First-principles data

Compound; System; Theory; Remark; Monolayer thickness d between the uppermost atoms of the uncoated substrate and of the molecules, neglecting H [Å]
H-terminated Si(100)-(2×1) (one H per dimer atom); ordered monolayer of the alkene C10H20 (Si-H* + R-CH=CH2 → Si-CH2CH2R*, R = octyl), surface density 3.38 molecules per nm², 2 in each cell; rev-vdW-DF2; this kind of calculation missed its lab check; 8.0
unmodified tungsten (110); ordered monolayer of the phosphonic acid C11H25O4P (R-PO(OH)2 → RPO3H* + ½ H2, R = 11-hydroxyundecyl), surface density 4.04 molecules per nm², 2 in each cell; rev-vdW-DF2; this kind of calculation missed its lab check; 14.2
unmodified cobalt (0001); ordered monolayer of the phosphonic acid C11H23O3P (R-PO(OH)2 → RPO3H* + ½ H2, R = undec-10-enyl), surface density 3.81 molecules per nm², 1 in each cell; rev-vdW-DF2; this kind of calculation missed its lab check; 11.7
unmodified gold (111); ordered monolayer of the carboxylic acid C19H38O2 (R-COOH → RCOO* + ½ H2, R = octadecyl), surface density 4.58 molecules per nm², 1 in each cell; rev-vdW-DF2; "this kind of calculation missed its lab check; without the herringbone reconstruction"; 21.1
pristine Cu2O(111); ordered monolayer of the phosphonic acid C7H9O3P (R-PO(OH)2 → RPO3H* + H*, R = benzyl, H* on a surface anion), surface density 3.23 molecules per nm², 1 in each cell; rev-vdW-DF2; "this kind of calculation missed its lab check; a non-stoichiometric surface may be more stable; includes a rearrangement of the surface"; 6.5
pristine m-WO3(001); ordered monolayer of the carboxylic acid C12H24O3 (R-COOH → RCOO* + H*, R = 11-hydroxyundecyl, H* on a surface anion), surface density 3.69 molecules per nm², 2 in each cell; rev-vdW-DF2; "this kind of calculation missed its lab check; protons moved, so the layer isn't quite the equation's product"; 10.9
pristine m-HfO2(001); ordered monolayer of the phosphonic acid C2H7O3P (R-PO(OH)2 → RPO3H* + H*, R = ethyl, H* on a surface anion), surface density 3.79 molecules per nm², 1 in each cell; rev-vdW-DF2; this kind of calculation missed its lab check; 3.9
pristine m-ZrO2(-111); ordered monolayer of the carboxylic acid C3H6O2 (R-COOH → RCOO* + H*, R = ethyl, H* on a surface anion), surface density 4.51 molecules per nm², 2 in each cell; rev-vdW-DF2; this kind of calculation missed its lab check; 3.6
bare TiN(100); ordered monolayer of the phosphonic acid C12H27O3P (R-PO(OH)2 → RPO3* + H2, R = dodecyl), 3.74 molecules per nm², 1 per cell; rev-vdW-DF2; this kind of calculation missed its lab check; 13.4
bare rutile TiO2(110); ordered monolayer of the thiol C12H26S (R-SH → RS* + H*, R = dodecyl, H* on a surface anion), surface density 5.23 molecules per nm², 2 in each cell; rev-vdW-DF2; "this kind of calculation missed its lab check; sensitive to the slab's thickness; not every molecule is bonded to the surface; protons moved, so the layer isn't quite the equation's product"; 15.6
unmodified copper (111); ordered monolayer of the amine C18H39N (R-NH2 → RNH2*, R = octadecyl), surface density 3.64 molecules per nm², 1 in each cell; rev-vdW-DF2; this kind of calculation missed its lab check; 16.0
unmodified ruthenium (0001); ordered monolayer of the thiol C4H10S (R-SH → RS* + ½ H2, R = butyl), surface density 5.29 molecules per nm², 1 in each cell; rev-vdW-DF2; this kind of calculation missed its lab check; 7.1